{"formula": "Pd9Re2Zr", "sg": "P4/mmm, No. 123", "xc": "PET-OMat-S (machine-learned potential)", "volume [Å³ per atom]": 15.6}
{"formula": "ULi3O4", "sg": "Cmmm, No. 65", "xc": "SevenNet-l3i5 (machine-learned potential)", "volume [Å³ per atom]": 11.4}
{"formula": "Ga3Co4V", "sg": "Cmmm, No. 65", "case": "Cmmm site ordering, fraction of unlike pairs = 42%", "xc": "r²SCAN", "volume [Å³ per atom]": 11.7}
{"formula": "USn", "sg": "Pm-3m", "xc": "GGA-PBEsol", "volume [Å³ per atom]": 24.9}
{"formula": "Co2Ta2Hf3", "sg": "C2/m, No. 12", "xc": "GGA-PBEsol", "volume [Å³ per atom]": 17.0}
{"formula": "HgCdSe2", "sg": "P-4m2, No. 115", "xc": "TM", "volume [Å³ per atom]": 28.9}
{"formula": "NbTaC2", "sg": "P-6m2, No. 187", "xc": "LDA", "volume [Å³ per atom]": 10.7}
{"formula": "CdZnSn4Pb2Te8", "sg": "Fmmm, No. 69", "xc": "SOGGA", "volume [Å³ per atom]": 29.5}
{"formula": "Pb2HfCaO6", "sg": "P4mm, No. 99", "xc": "MACE-MPA-0 (machine-learned potential)", "volume [Å³ per atom]": 15.0}
{"formula": "PdRhAs", "sg": "P4/nmm, No. 129", "case": "uniaxial strain ∥ [100]: -0.8%", "xc": "HSE", "volume [Å³ per atom]": 15.3}
{"formula": "Ni6CoFeB4", "sg": "Amm2, No. 38", "case": "P = 12 GPa", "xc": "PET-OMat-S (machine-learned potential)", "volume [Å³ per atom]": 8.4}
{"formula": "Al5FeCu4", "sg": "P4/mmm, No. 123", "xc": "r²SCAN", "volume [Å³ per atom]": 12.6}